1. Al<sub>2</sub>Pd<sub>5</sub>ScY<sub>2</sub> (P4/mbm, #127): r²SCAN Fermi-level DOS projected onto Y 4d orbitals (per eV per Y atom) 0.76, Fermi-level DOS projected onto Sc 3d orbitals (per eV per Sc atom) 0.69, Fermi-level DOS projected onto Pd 4d orbitals (per eV per Pd atom) 0.27, Fermi-level DOS projected onto Al 3p orbitals (per eV per Al atom) 0.53